| crystal | space group | case | functional | result |
|---|---|---|---|---|
| T′-phase praseodymium cuprate | - | +1% biaxial strain parallel to (001), zero out-of-plane strain | GGA-PBE | computed band gap E_g 0.00 eV |
| SnGe3 | Cm | - | MACE-MPA-0 (machine-learned potential) | formation energy 0.04 eV atom⁻¹ |